DFT results

Within DFT (r2SCAN), the Pd2Cu2InSn(100) surface (space group I4mm) (7.5 Å thick film) is found to have a calculated band gap E_g of 0.0 eV.
Cu8In (space group I4/mmm) was studied in hybrid DFT (HSE06), where its DOS near E_F (about ±0.4 eV) equals 0.243 states/eV per atom.
Within hybrid DFT (HSE06), Ru substituting for Rh (site 2 of 3) in Sr2MgRh4As3 (space group C222) (1 in 12) (remark: doubtful: it includes the strain energy of another functional's geometry) is found to have an energy of substitution of 0.4 eV.
The Te_Se defect (next to 1 Sn and 2 Ta) in VSn2TaSe8 (space group P2/m) (1 in every 16 substituted) was studied in rVV10, where its DOS near E_F (about ±0.4 eV) equals 0.468 states/eV per atom.